Calculated properties

Calculations on LuAuGe (P63mc) (uniaxially strained by -0.5% along [0001]) with optB88-vdW (remark: doubtful) yield a density of states within about 0.2 eV of the Fermi level of 0.152 states/eV per atom.

With LDA (VWN), we obtain for Hg3SiTe (Pmmm) (remark: doubtful) a density of states within about 0.2 eV of the Fermi level of 0.282 states/eV per atom.

With SCAN, we obtain for TaNb3N4 (P-6m2) (+1.5% (0001) biaxial strain) (remark: doubtful) a density of states within about 0.2 eV of the Fermi level of 0.074 states/eV per atom.

Calculations on Zr2TaNbN4 (Pmm2) (+2% biaxial strain in the (001) plane) with PBEsol yield a density of states within about 0.2 eV of the Fermi level of 0.328 states/eV per atom, an energy relative to the unstrained cell of 16.37 meV/atom and a mean in-plane stress, positive in tension of 11.88 GPa.

With PBEsol, we obtain for hcp Tc (uniaxially strained by +2.4% along [1-100]) a density of states within about 0.2 eV of the Fermi level of 1.025 states/eV per atom, a mean Fermi velocity of 4.927 10⁵ m/s and a uniaxial stress, positive in tension of 8.773 GPa.

With GFN1-xTB (tight binding), we obtain for SnSi4Ge5 (R3m) (-1.5% equibiaxial strain in (10-10), other strain components zero) a density of states within about 0.2 eV of the Fermi level of 0.058 states/eV per atom, an energy relative to the unstrained cell of 6.088 meV/atom and a mean in-plane stress, positive in tension of -2.751 GPa.

Calculations on Ni3TeP3Cl3 (R3) with PBE+D3(BJ) yield a density of states within about 0.2 eV of the Fermi level of 0.647 states/eV per atom.

Calculations on Ni2PAs (P-6m2) (+3% (0001) biaxial strain) with BLYP yield a density of states within about 0.2 eV of the Fermi level of 0.696 states/eV per atom, an energy relative to the unstrained cell of 14.54 meV/atom and a mean in-plane stress, positive in tension of 5.189 GPa.

With PBEsol, we obtain for fcc Ca (Fm-3m) a density of states within about 0.2 eV of the Fermi level of 1.314 states/eV per atom.

Calculations on NiCu2Zn (P4/mmm) (at 4.5 GPa) with PBEsol yield a density of states within about 0.2 eV of the Fermi level of 0.273 states/eV per atom, a mean Fermi velocity of 6.452 10⁵ m/s, a Drude plasma energy (mean over directions) of 5.980 eV, a Drude plasma energy (in the basal plane) of 6.597 eV, a Drude plasma energy (along c) of 4.501 eV and a resistivity times mean free path, ρλ (mean over directions) of 11.07 10⁻¹⁶ Ω m².

Calculations on MgCd (P3m1) with WC (remark: doubtful: the k-mesh, or the interpolation on it, may be too coarse) yield a density of states within about 0.2 eV of the Fermi level of 0.395 states/eV per atom.

With PBEsol, we obtain for D022 VAl3 (+3.6% (001) biaxial strain) a density of states within about 0.2 eV of the Fermi level of 0.277 states/eV per atom, a mean Fermi velocity of 1.871 10⁵ m/s, an energy relative to the unstrained cell of 33.31 meV/atom and a mean in-plane stress, positive in tension of 9.576 GPa.

Calculations on Ni3Al (Fm-3m) (3 GPa) with WC yield a density of states within about 0.2 eV of the Fermi level of 0.696 states/eV per atom and a mean Fermi velocity of 3.134 10⁵ m/s.

Calculations on HfZrMoN3 (Imm2) with PBE yield a density of states within about 0.2 eV of the Fermi level of 0.403 states/eV per atom.

With PBE, we obtain for SrTaNb2C6 (Cm) (-1.2% (010) biaxial strain) a density of states within about 0.2 eV of the Fermi level of 0.388 states/eV per atom, an energy relative to the unstrained cell of 2.638 meV/atom and a mean in-plane stress, positive in tension of -2.724 GPa.

Calculations on Ni3Ag3Al2 (Pmm2) with r2SCAN yield a density of states within about 0.2 eV of the Fermi level of 0.504 states/eV per atom.

With LDA, we obtain for SrWO3 (Pm-3m) a density of states within about 0.2 eV of the Fermi level of 0.330 states/eV per atom.

With PW91, we obtain for InBSb2 (R3m) a density of states within about 0.2 eV of the Fermi level of 0.173 states/eV per atom and a mean Fermi velocity of 4.229 10⁵ m/s.

With PBEsol, we obtain for a 2D sheet of TaS2 (both in-plane lattice constants changed by +1.5%) a density of states within about 0.2 eV of the Fermi level of 0.520 states/eV per atom, an energy relative to the unstrained cell of 5.093 meV/atom and a mean in-plane stress, positive in tension of 1.780 N/m.

Calculations on InPtZn (Imma) with PBEsol yield a density of states within about 0.2 eV of the Fermi level of 0.327 states/eV per atom.

With PBE, we obtain for Hf2TiMoSi4 (Pmmm) (4 GPa) a density of states within about 0.2 eV of the Fermi level of 0.631 states/eV per atom.

Calculations on RuNi3SiGe3 (Pm) with optB86b-vdW yield a density of states within about 0.2 eV of the Fermi level of 0.296 states/eV per atom.

Calculations on InAl3 (Cmmm) with WC yield a density of states within about 0.2 eV of the Fermi level of 0.399 states/eV per atom, a mean Fermi velocity of 11.62 10⁵ m/s, a shear modulus (Hill average) of 15.48 GPa, a Young's modulus (Hill average) of 42.82 GPa, a Poisson's ratio (Hill average) of 0.383 and a longitudinal speed of sound in a polycrystal of 4.346 km/s.

Calculations on Fe6SnAs (P-6m2) (-3% biaxial strain in the (0001) plane) with SCAN yield a density of states within about 0.2 eV of the Fermi level of 0.521 states/eV per atom, a spin polarisation near the Fermi level of -23.95 % and a largest spin moment on one atom of 2.640 μB.